{"compound": "beta-Si3N4", "space_group": "P63/m", "system": "C on Si's site, charge -1, spin 1/2, about C1 symmetry, nucleus: N with 2 Si at 1.62 to 1.63 Å, 2.43 Å from the atom with the most spin", "method": "HSE06", "remark": "this charge is never the stable one", "a_iso(¹⁴N) [MHz]": 21.1, "axial part b of the ¹⁴N hyperfine interaction (A∥ = a_iso + 2b) [MHz]": 1.80, "¹⁴N nuclear quadrupole coupling constant [MHz]": 0.88, "asymmetry parameter η": 0.66, "Voronoi spin population of the atom [electrons]": 0.042, "s contribution to the site's PAW-sphere spin magnetisation [electrons]": 0.007}
{"compound": "wurtzite GaN", "space_group": "P63mc, hexagonal", "system": "Na_Ga, charge 0, spin 1, about Cs symmetry, nucleus: N with 3 Ga at 1.94 to 1.96 Å and 1 Na at 2.25 Å, with the most spin, mean of 2 alike", "method": "DD-PBE0 on HSE06 geometries", "a_iso(¹⁴N) [MHz]": 11.7, "axial part b of the ¹⁴N hyperfine interaction (A∥ = a_iso + 2b) [MHz]": 17.3, "¹⁴N nuclear quadrupole coupling constant [MHz]": 3.71, "Voronoi spin population of the atom [electrons]": 0.734}
{"compound": "wurtzite AlN", "system": "As_Al, charge -1, spin 1/2, about Cs symmetry, nucleus: N with 4 Al at 1.88 to 1.90 Å, 3.33 Å from the atom with the most spin, mean of 2 alike", "method": "PBEsol on HSE06 geometries", "remark": "this charge is never the stable one", "a_iso(¹⁴N) [MHz]": 5.37, "axial part b of the ¹⁴N hyperfine interaction (A∥ = a_iso + 2b) [MHz]": 0.83, "¹⁴N nuclear quadrupole coupling constant [MHz]": 0.13, "Voronoi spin population of the atom [electrons]": 0.024}
{"compound": "sinoite (Si2N2O)", "system": "nearest-neighbor V_O–B_Si pair, charge 0, spin 1/2, about C1 symmetry, nucleus: N with 3 Si at 1.71 to 1.74 Å, 1.74 Å from the atom with the most spin", "method": "HSE06", "a_iso(¹⁴N) [MHz]": 30.7, "axial part b of the ¹⁴N hyperfine interaction (A∥ = a_iso + 2b) [MHz]": 3.30, "¹⁴N nuclear quadrupole coupling constant [MHz]": -2.23, "asymmetry parameter η": 0.17, "Voronoi spin population of the atom [electrons]": 0.068, "s contribution to the site's PAW-sphere spin magnetisation [electrons]": 0.010}
{"compound": "hexagonal BN", "system": "O_N, at the measured lattice, charge 0, spin 1/2, about Cs symmetry, nucleus: N with 3 B at 1.44 to 1.45 Å, 3.9 Å from the atom with the most spin, mean of 2 alike", "method": "DD-PBE0 on HSE06 geometries", "a_iso(¹⁴N) [MHz]": 1.68, "axial part b of the ¹⁴N hyperfine interaction (A∥ = a_iso + 2b) [MHz]": 0.23, "¹⁴N nuclear quadrupole coupling constant [MHz]": -0.08, "Voronoi spin population of the atom [electrons]": 0.005}